Computed values

Q: What does rVV10 give for MgS (F-43m)?
A: The polycrystalline longitudinal elastic wave velocity v_l is 6.426 km s⁻¹, the polycrystalline shear wave velocity is 3.137 km s⁻¹ and the Debye characteristic temperature from elastic data is 369.0 K.

Q: What does PBEsol give for Ti4Ni3PtGe4 (P-43m)?
A: The polycrystalline longitudinal elastic wave velocity v_l is 5.923 km s⁻¹, the polycrystalline shear wave velocity is 3.258 km s⁻¹ and the Debye characteristic temperature from elastic data is 435.5 K.

Q: What does PBEsol give for TiFePt2 (I4/mmm)?
A: The polycrystalline longitudinal elastic wave velocity v_l is 5.197 km s⁻¹, the polycrystalline shear wave velocity is 2.887 km s⁻¹ and the Debye characteristic temperature from elastic data is 397.0 K.

Task: estimate the PBEsol result for Cd3Sn2PbAs3Sb3 (Cm).
Answer: polycrystalline longitudinal elastic wave velocity v_l 3.267 km s⁻¹, polycrystalline shear wave velocity 1.605 km s⁻¹ and Debye characteristic temperature from elastic data 170.3 K

Task: estimate the PBEsol result for OsRu2Pd4 (C2/m).
Answer: polycrystalline longitudinal elastic wave velocity v_l 5.648 km s⁻¹, polycrystalline shear wave velocity 3.080 km s⁻¹ and Debye characteristic temperature from elastic data 423.9 K

Q: What does PBEsol give for Co5GaC2 (Immm) (remark: not the ground state)?
A: The polycrystalline longitudinal elastic wave velocity v_l is 6.779 km s⁻¹, the polycrystalline shear wave velocity is 3.490 km s⁻¹ and the Debye characteristic temperature from elastic data is 552.7 K.

Task: estimate the HSE06 result for zinc-blende BeTe.
Answer: polycrystalline longitudinal elastic wave velocity v_l 4.844 km s⁻¹, polycrystalline shear wave velocity 2.937 km s⁻¹ and Debye characteristic temperature from elastic data 343.3 K

Task: estimate the PBEsol result for La4Ir3RhAu2 (Cm).
Answer: polycrystalline longitudinal elastic wave velocity v_l 3.261 km s⁻¹, polycrystalline shear wave velocity 1.380 km s⁻¹ and Debye characteristic temperature from elastic data 164.2 K

Q: What does MACE-MPA-0 (machine-learned potential) give for δ-YH2?
A: The polycrystalline longitudinal elastic wave velocity v_l is 6.436 km s⁻¹, the polycrystalline shear wave velocity is 3.807 km s⁻¹ and the Debye characteristic temperature from elastic data is 550.5 K.
As measured, YH2 (Fm-3m) has a Debye temperature of 537 K.

Task: estimate the PBEsol result for ordered Sc4Pt2CuZn0.5Cd0.5 (P2/m).
Answer: polycrystalline longitudinal elastic wave velocity v_l 4.560 km s⁻¹, polycrystalline shear wave velocity 2.234 km s⁻¹ and Debye characteristic temperature from elastic data 287.5 K

Q: What does PBEsol give for Sb4SiSe4S4 (Imm2)?
A: The polycrystalline longitudinal elastic wave velocity v_l is 3.165 km s⁻¹, the polycrystalline shear wave velocity is 1.187 km s⁻¹ and the Debye characteristic temperature from elastic data is 134.0 K.

Q: What does PET-OMat-S (machine-learned potential) give for ScHfIrCo (F-43m)?
A: The polycrystalline longitudinal elastic wave velocity v_l is 4.573 km s⁻¹, the polycrystalline shear wave velocity is 2.427 km s⁻¹ and the Debye characteristic temperature from elastic data is 316.6 K.

Task: estimate the r2SCAN result for MnRhPtAl (F-43m) (remark: doubtful: the cell is unstable against strain in DFT).
Answer: polycrystalline longitudinal elastic wave velocity v_l 5.105 km s⁻¹, polycrystalline shear wave velocity 2.516 km s⁻¹ and Debye characteristic temperature from elastic data 348.2 K

Q: What does r2SCAN give for FePd2Au (P4/mmm) (remark: doubtful: it relaxed to a cell whose proportions differ from the given one's by over 8%)?
A: The polycrystalline longitudinal elastic wave velocity v_l is 4.236 km s⁻¹, the polycrystalline shear wave velocity is 1.893 km s⁻¹ and the Debye characteristic temperature from elastic data is 257.2 K.

Task: estimate the HSE06 result for ordered Sc3Mg0.5Zn0.5O (Fm-3m).
Answer: polycrystalline longitudinal elastic wave velocity v_l 7.287 km s⁻¹, polycrystalline shear wave velocity 4.510 km s⁻¹ and Debye characteristic temperature from elastic data 573.5 K

Q: What does PBEsol give for FeIr3Zn2 (Cmmm)?
A: The polycrystalline longitudinal elastic wave velocity v_l is 4.858 km s⁻¹, the polycrystalline shear wave velocity is 2.453 km s⁻¹ and the Debye characteristic temperature from elastic data is 345.8 K.